| crystal | space group | system | theory | remark | result |
|---|---|---|---|---|---|
| MnAu$_{2}$Ga(110) surface | No. 225 | film thickness 4.5 Å | PBEsol | - | density of states within about 0.2 eV of the Fermi level 0.465 states/eV per atom; largest spin moment on one atom 4.196 μB |
| VMoRu(110) surface | No. 129 | film thickness 8.5 Å | HSE06 | - | calculated band gap 0.00 eV |
| Zn4NiP7 | P1 | close pair | r²SCAN+rVV10 | - | calculated gap between filled and empty levels 0.000 eV |
| ordered GaSe$_{0.75}$S$_{0.25}$ | No. 31 | neutral vacancy on the Se sublattice (site 2 of 3), 32-atom supercell, referenced to the pure elements | PBEsol+D3(BJ) | doubtful: it includes the strain energy of another functional's geometry | formation energy 2.94 eV |
| Ag$_{4}$SnSb | No. 123 | - | vdW-DF3-opt1 | doubtful: it includes the strain energy of another functional's geometry | formation energy 0.07 eV per atom |
| Cr3C2 | Cmcm | Ti substituting for Cr (site 2 of 2), 1 in 18 | PBEsol | - | density of states within about 0.4 eV of the Fermi level 0.738 states/eV per atom |
| LaNi$_{2}$Al$_{5}$(010) surface | No. 71 | film thickness 7.0 Å | HSE06 | - | density of states within about 0.2 eV of the Fermi level 0.418 states/eV per atom |
| LaNiSb | P63/mmc | (11-20) surface, 4.4 Å film | PBEsol | - | electron affinity 3.64 eV |
| CsTlK$_{2}$S$_{2}$ | No. 31 | - | MN12-SX | - | calculated band gap 2.36 eV |
| ZrPtAl | No. 190 | neutral Zr-on-Pt antisite defect (next to 6 Al and 3 Zr), 36-atom supercell, referenced to the pure elements | HSE06 | doubtful: it includes the strain energy of another functional's geometry | formation energy 4.44 eV |
| Zr$_{2}$PbC MAX phase | - | - | r²SCAN+SOC | - | density of states within about 0.4 eV of the Fermi level 0.404 states/eV per atom |
| AgCu(110) surface | No. 123 | film thickness 6.1 Å | PBEsol | doubtful | density of states within about 0.2 eV of the Fermi level 0.270 states/eV per atom |
| MgPtO$_{3}$(11$\bar{2}$0) surface | No. 161 | film thickness 10.3 Å | MACE-MPA-0 (machine-learned potential) | - | surface energy 1.51 J/m² |
| ScMnSi | No. 129 | - | r2SCAN | - | volume 16.1 Å³ per atom |
| Zn$_{3}$Ga$_{2}$Ge$_{3}$N$_{8}$ | No. 81 | P-for-N substitution (next to 1 Ga, 2 Ge and 1 Zn), 1 in every 16 substituted | r2SCAN | - | substitution energy 2.02 eV |
| Li2RaGeSe4 | I-42m | (100) surface, 7.0 Å film | HSE06 | - | ionization potential 6.36 eV |
| LaCoNi | P-6m2 | - | PBEsol+DMFT | - | largest lasting moment of a d shell in the paramagnet 0.416 μB; largest instantaneous moment of a d shell 1.490 μB |
| Sr$_{3}$Ca$_{15}$BiTe$_{17}$ | No. 8 | - | HSE06 | doubtful: a missing or small moment may come from starting with too little spin, or none | calculated widest gap near the Fermi level 1.875 eV; calculated gap between filled and empty levels 0.000 eV |
| BaMg$_{2}$MnSe$_{4}$ | No. 11 | neutral vacancy on the Se sublattice (next to 4 Mg), 32-atom supercell | r2SCAN | - | net spin moment of the cell 0.001 μB; largest spin moment on one atom 4.088 μB |
| W2Nb2V3CrC6 | Pm | - | PBEsol | - | formation energy -0.37 eV per atom |
| CdZn$_{4}$S$_{2}$Se$_{3}$(11$\bar{2}$0) surface | No. 160 | film thickness 7.9 Å | HSE06 | - | mean distance to the nearest neighbour 2.364 Å; distance between the film's outermost nuclei 6.596 Å; shortest distance between two atoms 2.269 Å |
| VCo$_{9}$Al$_{2}$ | No. 123 | neutral Al-on-vanadium antisite defect, 48-atom supercell | optPBE-vdW | doubtful | density of states within about 0.4 eV of the Fermi level 1.416 states/eV per atom; spin polarisation near the Fermi level -60.86 %; net spin moment of the cell 39.23 μB; largest spin moment on one atom 1.303 μB |
| K$_{2}$MnI$_{5}$(100) surface | No. 107 | film thickness 12.5 Å | r²SCAN+rVV10 | - | ionization potential 6.14 eV |
| Al$_{3}$In$_{2}$GaSe$_{6}$ | No. 8 | - | HSE06+D3 | - | calculated band gap 2.06 eV |
| SrSbO$_{2}$Cl | No. 63 | neutral vacancy on the Sb sublattice, 30-atom supercell, referenced to the pure elements | r2SCAN | doubtful | formation energy 5.98 eV |
| Ni$_{8}$Ga$_{2}$Sb | - | film, in (001) orientation,, ca. 11 Å thick, in the ordered crystal's own setting | PBEsol+DMFT | - | largest lasting moment of a d shell in the paramagnet 0.378 μB; largest instantaneous moment of a d shell 1.004 μB; mass enhancement of the quasiparticles 1.682 |
| RbK5As2 | P3m1 | (11-20) surface, 14.4 Å film | HSE06 | - | calculated band gap 0.34 eV |
| Pb$_{3}$Sn$_{2}$S$_{3}$Se$_{2}$ | No. 8 | neutral vacancy on the Se sublattice (next to 6 Pb), 30-atom supercell | B3PW91 | - | calculated widest gap near the Fermi level 0.960 eV; calculated gap between filled and empty levels 0.960 eV |
| FeCoNi$_{2}$(11$\bar{2}$0) surface | No. 164 | film thickness 4.9 Å | HSE06 | doubtful: it includes the strain energy of another functional's geometry | surface energy 1.59 J/m² |
| CsLiCd$_{3}$O$_{4}$(010) surface | No. 8 | film thickness 3.7 Å | HSE06 | - | ionization potential 4.05 eV |
| BaSrMg$_{2}$Si$_{2}$ | No. 99 | - | optPBE-vdW | - | density of states within about 0.4 eV of the Fermi level 0.146 states/eV per atom |
| Sc$_{2}$Pt$_{5}$Ge | No. 55 | Au-for-Pt substitution (site 2 of 3), 10% Au substitution | r2SCAN | - | lattice constant a 5.697 Å; lattice constant b 11.62 Å; lattice constant c 3.961 Å; mean distance from the doped site to its 12 nearest neighbours 2.939 Å; change in volume per atom 2.317 % |